First-principles data

At the r2SCAN+rVV10 level, Zr2P4O13S (001) (C2) (remark: may be polar) shows a surface energy γ of 0.5 J/m². At the a learned potential, on a structure that the potential relaxed and DFT didn't level, Ba3IrB (P4/nmm) shows a MLIP-relaxed volume (no DFT relaxation) of 36.90 A^3/atom, a MLFF formation energy E_form of the MLFF-optimised structure without DFT re-optimisation of -0.187 eV atom⁻¹ and a machine-learned force field energy above the hull of competing phases (MLFF-optimised geometry, not optimised by DFT) of 66 meV/atom. At the r2SCAN+rVV10 level, Zn3CoS4 (P-43m) (temperature: 300) shows a 4-phonon to total scattering rate ratio for heat-carrying modes (phonon BTE, r2SCAN, 300 K) of 25.4 % and a MFP below which phonons contribute 50% of κ_lat at 300 K (r²SCAN, BTE) of 458.4 nm. At the strained cells' stresses (r2SCAN) level, CuHg2AlTe4 (I-42m) (temperature: 600, bands: hse06, carriers: holes, doping: 19) shows a longitudinal modulus used as AMSET input of 72 GPa.